Computed values

Task: estimate the PBEsol on HSE06 geometries result for Zr on Al's site next to Zr on Al's site in alpha-Al2O3 (R-3c) (charge +1, spin 1/2, about D3 symmetry, nucleus: O with 3 Al at 1.85 to 2.00 Å and 1 Zr at 2.02 Å, 2.02 Å from the atom with the most spin, mean of 6 alike).
Answer: ¹⁷O isotropic hyperfine coupling constant -1.54 MHz, axial component of the ¹⁷O hyperfine tensor, (A∥ − A_iso)/2 -2.20 MHz and spin-up minus spin-down electron count in the atom's Voronoi cell 0.019 electrons

Q: What does HSE06 hybrid DFT give for the Sc_Hf–Y_Hf center in monoclinic hafnium oxide (P21/c) (charge -1, spin 1/2, about C1 symmetry, nucleus: O with 2 Hf at 2.03 to 2.12 Å and 1 Sc at 2.06 Å, 2.8 Å from the atom with the most spin) (remark: this charge is never the stable one)?
A: The ¹⁷O isotropic hyperfine coupling constant is -7.70 MHz, the axial component of the ¹⁷O hyperfine tensor, (A∥ − A_iso)/2 is -7.64 MHz, the quadrupolar coupling constant χ of oxygen-17 is -0.91 MHz, the asymmetry of the EFG tensor is 0.75, the spin-up minus spin-down electron count in the atom's Voronoi cell is 0.043 electrons and the integrated s spin density inside the atomic PAW sphere is 0.001 electrons.

Q: What does HSE06 hybrid DFT give for Ir_Zr in monoclinic zirconia (P21/c) (charge +3, spin 2, about C1 symmetry, nucleus: O with 3 Zr at 2.17 to 2.24 Å, 2.92 Å from the atom with the most spin)?
A: The ¹⁷O isotropic hyperfine coupling constant is -11.7 MHz, the axial component of the ¹⁷O hyperfine tensor, (A∥ − A_iso)/2 is -30.7 MHz, the quadrupolar coupling constant χ of oxygen-17 is -13.3 MHz, the asymmetry of the EFG tensor is 0.04, the spin-up minus spin-down electron count in the atom's Voronoi cell is 0.803 electrons and the integrated s spin density inside the atomic PAW sphere is 0.012 electrons.

Q: What does DD-PBE0 on HSE06 geometries give for the Fe_Ga–S_O center in β-gallium oxide (charge +2, spin 5/2, on the O site with 3 Ga at a mean 1.91 Å and the Ga site with 6 O at a mean 2.00 Å, about C1 symmetry, nucleus: O with 3 Ga at 1.89 to 2.07 Å and 1 Fe at 2.10 Å, 2.1 Å from the atom with the most spin)?
A: The ¹⁷O isotropic hyperfine coupling constant is -9.15 MHz, the axial component of the ¹⁷O hyperfine tensor, (A∥ − A_iso)/2 is -2.29 MHz, the quadrupolar coupling constant χ of oxygen-17 is -2.24 MHz and the spin-up minus spin-down electron count in the atom's Voronoi cell is 0.073 electrons.